Simulation summary

r2SCAN predicts that orthorhombic Ta₂Rh₃ (Fdd2) has a density of electronic states g(E) within roughly 0.4 eV on either side of the Fermi level of 0.610 states/eV per atom.
PBEsol predicts that a neutral nickel-on-magnesium antisite in cubic MgScNiCu (F4̄3m) (calculated in a cell of 32 atoms) has a density of electronic states g(E) within roughly 0.4 eV on either side of the Fermi level of 0.677 states/eV per atom.
vdW-DF3-opt1 gives trigonal BaInGe (P3m1) a density of electronic states g(E) within roughly 0.4 eV on either side of the Fermi level of 0.473 states/eV per atom.
v2-sregTM gives monoclinic Au₂Ag₂Sn (C2/c) a density of electronic states g(E) within roughly 0.4 eV on either side of the Fermi level of 0.272 states/eV per atom.
HISS gives a silicon-on-arsenic substitution (next to 1 B) in monoclinic In₃B₂P₂As₃ (Cm) (1 in every 9 substituted) a density of electronic states g(E) within roughly 0.4 eV on either side of the Fermi level of 0.054 states/eV per atom.
SOGGA11 gives Cu substituting for Pt in Mg5YPt (Cmcm) (1 in 6) a density of electronic states g(E) within roughly 0.4 eV on either side of the Fermi level of 0.488 states/eV per atom.
HISS predicts that a neutral N vacancy (next to 6 Nb) in Nb3V2C2N3 (P3m1) (40-atom cell) has a density of electronic states g(E) within roughly 0.4 eV on either side of the Fermi level of 0.362 states/eV per atom.
HISS predicts that trigonal TaSn₃S₇Se (P3m1) has a density of electronic states g(E) within roughly 0.4 eV on either side of the Fermi level of 0.142 states/eV per atom.
r2SCAN gives tetragonal La₅Ag₂Sb (I4/mcm) a density of electronic states g(E) within roughly 0.4 eV on either side of the Fermi level of 1.191 states/eV per atom.
r²SCAN+D3(BJ) gives Hg substituting for In in AuAg2In (I-4m2) (1 in 8) a density of electronic states g(E) within roughly 0.4 eV on either side of the Fermi level of 0.300 states/eV per atom.
PBEsol gives Ga substituting for Ni in ZrNi2Si2 (I4/mmm) (1 in 10) a density of electronic states g(E) within roughly 0.4 eV on either side of the Fermi level of 0.478 states/eV per atom.
HSE06 gives a germanium-on-gallium substitution in rhombohedral Hf₂GaC (R3m) (1 in every 7 substituted) a density of electronic states g(E) within roughly 0.4 eV on either side of the Fermi level of 0.260 states/eV per atom.
HISS predicts that a neutral germanium-on-silicon antisite (site 2 of 3) in monoclinic Co₂Ni₂Si₃Ge₅ (Cm) (calculated in a cell of 36 atoms) has a density of electronic states g(E) within roughly 0.4 eV on either side of the Fermi level of 0.175 states/eV per atom.
HSE06 gives Cd substituting for In in Ti4InN2S (P-6m2) (1 in 4) a density of electronic states g(E) within roughly 0.4 eV on either side of the Fermi level of 0.369 states/eV per atom.
PBEsol predicts that a cobalt-on-platinum substitution (site 3 of 5) in tetragonal RuPt₁₂Pd₃ (P4/mmm) (1 in every 24 substituted) has a density of electronic states g(E) within roughly 0.4 eV on either side of the Fermi level of 1.451 states/eV per atom, a spin polarization P close to the Fermi level of -4.88 % and a max. atomic spin moment ms of 2.106 μ_B.
r²SCAN+SOC gives rhombohedral Sc₄Pt₂PdCu (R3̄m) a density of electronic states g(E) within roughly 0.4 eV on either side of the Fermi level of 0.583 states/eV per atom.
HSE06 gives Cd substituting for Al in PdGa4Al (I4/mcm) (12.5% Cd) a density of electronic states g(E) within roughly 0.4 eV on either side of the Fermi level of 0.220 states/eV per atom.
HISS gives Mg substituting for Ti (site 1 of 2) in Ti4CrAlC2 (P-6m2) (25% Mg) a density of electronic states g(E) within roughly 0.4 eV on either side of the Fermi level of 0.344 states/eV per atom, a spin polarization P close to the Fermi level of 9.40 %, a total magnetic moment per cell of 4.027 μ_B and a max. atomic spin moment ms of 4.459 μ_B.
HSE06 gives monoclinic TiMo₂NbTe₄Se₄ (Pm) a density of electronic states g(E) within roughly 0.4 eV on either side of the Fermi level of 0.392 states/eV per atom.
r2SCAN predicts that an antimony-on-germanium substitution in cubic Zr₄Ni₇Ge₆ (Im3̄m) (1 in every 12 substituted) has a density of electronic states g(E) within roughly 0.4 eV on either side of the Fermi level of 0.752 states/eV per atom.
r2SCAN predicts that Mn substituting for Co (site 7 of 7) in Fe5Co7 (P3m1) (14.3% Mn) has a density of electronic states g(E) within roughly 0.4 eV on either side of the Fermi level of 0.912 states/eV per atom, a spin polarization P close to the Fermi level of -69.13 %, a total magnetic moment per cell of 28.29 μ_B and a max. atomic spin moment ms of 3.439 μ_B.
TM gives a copper-on-rhodium substitution (next to 1 P) in tetragonal Rh₂Ni₂AsP (P4mm) (1 in every 8 substituted) (remark: doubtful: the cell isn't fully relaxed) a density of electronic states g(E) within roughly 0.4 eV on either side of the Fermi level of 0.381 states/eV per atom.
PBEsol predicts that a neutral germanium vacancy in hexagonal ordered Sn₀.₅Ge₀.₂₅Si₀.₂₅ (P6₃mc) (calculated in a cell of 32 atoms) has a density of electronic states g(E) within roughly 0.4 eV on either side of the Fermi level of 0.289 states/eV per atom.
r2SCAN gives Bi substituting for Fe in Cu3FeS4 (I-42m) (1 in 4) a density of electronic states g(E) within roughly 0.4 eV on either side of the Fermi level of 0.554 states/eV per atom, a spin polarization P close to the Fermi level of 29.32 %, a total magnetic moment per cell of 8.978 μ_B and a max. atomic spin moment ms of 3.419 μ_B.
TM predicts that a neutral scandium-on-yttrium antisite in tetragonal Y₂Sc₂O (P4/mmm) (calculated in a cell of 30 atoms) has a density of electronic states g(E) within roughly 0.4 eV on either side of the Fermi level of 1.165 states/eV per atom.
r2SCAN gives Y2Zn4GaAl3 (P-4m2) a density of electronic states g(E) within roughly 0.4 eV on either side of the Fermi level of 0.226 states/eV per atom.
HSEsol gives a neutral copper vacancy in tetragonal Ag₅Cu (P4/mmm) (calculated in a cell of 24 atoms) a density of electronic states g(E) within roughly 0.4 eV on either side of the Fermi level of 0.237 states/eV per atom.
LDA gives a neutral O interstitial in Zr6Pb2O (P4/mnc) (36-atom cell) a density of electronic states g(E) within roughly 0.4 eV on either side of the Fermi level of 0.734 states/eV per atom.
r2SCAN predicts that a platinum-on-nickel substitution in trigonal MnFePdNi (P3m1) (Pt doping level: 25%) has a density of electronic states g(E) within roughly 0.4 eV on either side of the Fermi level of 0.629 states/eV per atom, a spin polarization P close to the Fermi level of -31.82 % and a max. atomic spin moment ms of 3.439 μ_B.
optB88-vdW gives orthorhombic Mg₁₄YSn (Amm2) a density of electronic states g(E) within roughly 0.4 eV on either side of the Fermi level of 0.452 states/eV per atom.
PBEsol gives a neutral lanthanum-on-yttrium antisite in tetragonal LaYInGa (P4mm) (calculated in a cell of 32 atoms) a density of electronic states g(E) within roughly 0.4 eV on either side of the Fermi level of 0.631 states/eV per atom.
MS-PBEl predicts that a lanthanum-on-yttrium substitution (4-fold site) in tetragonal Y₃Si₂ (P4/mbm) (1 in every 18 substituted) has a density of electronic states g(E) within roughly 0.4 eV on either side of the Fermi level of 0.777 states/eV per atom.